SnSiO4 [Pmn2_1], +1.5% (100) biaxial strain, out-of-plane dimension fixed; rigid-ion Morse (force field); strain energy: 8.229 meV per atom; avg. in-plane stress (+ = tension): 8.347 GPa
InAlO3 [Imma], +1% equibiaxial strain in (010); PBE; strain energy: 2.378 meV per atom; avg. in-plane stress (+ = tension): 3.937 GPa
CuGaO2 [R3m], +0.75% strain applied along the [11-20] axis; MACE-MPA-0 (machine-learned potential); strain energy: 0.204 meV per atom; uniaxial normal stress (compression negative): 0.701 GPa
HfZrN2 [P-6m2], +3% biaxial strain in the (11-20) plane, other dimensions held; PET-MAD-S 1.6 (machine-learned potential); strain energy: 37.53 meV per atom; avg. in-plane stress (+ = tension): 16.07 GPa
GeSb2STe3, freestanding sheet, uniaxial ε = -1.6% along the shortest lattice translation; MACE-MPA-0 (machine-learned potential); strain energy: 1.121 meV per atom; in-plane uniaxial stress (+ tensile, − compressive): -1.024 N/m
Al6P5N [P31m], -1.2% biaxial strain in the (0001) plane; PBE; strain energy: 3.528 meV per atom; avg. in-plane stress (+ = tension): -2.557 GPa
Mg2Cd2HgS5 [R3m], -0.75% strain applied along the [0001] axis; PBEsol; strain energy: 0.294 meV per atom; uniaxial normal stress (compression negative): -0.489 GPa
BaPbSn2O6 [Amm2], -1.5% equibiaxial strain in (100); PET-OMat-S (machine-learned potential); strain energy: 5.372 meV per atom; avg. in-plane stress (+ = tension): -4.112 GPa
ZrTi2Zn2Sn2 [Fmmm], -1% equibiaxial strain in (010); PET-OMAD-S (machine-learned potential); strain energy: 2.809 meV per atom; avg. in-plane stress (+ = tension): -2.540 GPa
CsLaNb2O7 [P4/mmm], +2.25% strain applied along the [001] axis; MACE-MPA-0 (machine-learned potential); strain energy: 1.625 meV per atom; uniaxial normal stress (compression negative): 1.337 GPa
In2GaN3 [Pm], ε = +2.4% along [010], all other strain components zero; PBEsol; strain energy: 5.785 meV per atom; uniaxial normal stress (compression negative): 5.620 GPa
tetragonal CsO2 [I4/mmm], -1.2% biaxial strain in the (001) plane; PET-OMAD-S (machine-learned potential); strain energy: 1.198 meV per atom; avg. in-plane stress (+ = tension): -0.753 GPa
Cu4In3AlO8 [P2/m], -1% strain applied along the [001] axis; PBEsol; strain energy: 0.950 meV per atom; uniaxial normal stress (compression negative): -2.321 GPa
orthorhombic tridymite (SiO2) [C222_1], -2% equibiaxial strain in (001); non-SCC DFTB (tight binding); strain energy: 2.481 meV per atom; avg. in-plane stress (+ = tension): -1.435 GPa
K2TaNbO6 [Pm], -4.5% biaxial strain in the (001) plane, other dimensions held; PET-MAD-S 1.6+D3(BJ) (machine-learned potential); strain energy: 72.46 meV per atom; avg. in-plane stress (+ = tension): -23.75 GPa
MnFe4Co3 [Cmm2], -0.75% equibiaxial strain in (001); MACE-MPA-0 (machine-learned potential); strain energy: 1.360 meV per atom; avg. in-plane stress (+ = tension): -2.547 GPa
Zn2SSe [Cm], +0.5% equibiaxial strain in (100); MACE-MPA-0 (machine-learned potential); strain energy: 0.451 meV per atom; avg. in-plane stress (+ = tension): 0.652 GPa
Pb2ZrTiO6 [P4mm], ε = +2% along [100], all other strain components zero; MACE-MPA-0 (machine-learned potential); strain energy: 3.316 meV per atom; uniaxial normal stress (compression negative): 3.638 GPa
Bi2ZrWO8 [C2], +1.2% biaxial strain in the (010) plane; MACE-MPA-0 (machine-learned potential); strain energy: 2.942 meV per atom; avg. in-plane stress (+ = tension): 2.757 GPa
TiW2MoS8 [P3m1], -3% strain applied along the [11-20] axis; GFN1-xTB (tight binding); strain energy: 8.295 meV per atom; uniaxial normal stress (compression negative): -5.405 GPa
SnSi6C7 [R3m], +3% biaxial strain in the (0001) plane; PET-OMat-S (machine-learned potential); strain energy: 28.27 meV per atom; avg. in-plane stress (+ = tension): 12.59 GPa
YGaAlN3 [Cm], +1.5% [001]/[100] shear strain; PBEsol; strain energy: 0.803 meV per atom; τ: 1.342 GPa
Co3NiSi8 [Cmmm], +1% strain applied along the [100] axis; PET-OMat-S (machine-learned potential); strain energy: 0.667 meV per atom; uniaxial normal stress (compression negative): 1.664 GPa
K2BaSi4 [Ima2], +1.5% equibiaxial strain in (001); PBE; strain energy: 1.368 meV per atom; avg. in-plane stress (+ = tension): 0.461 GPa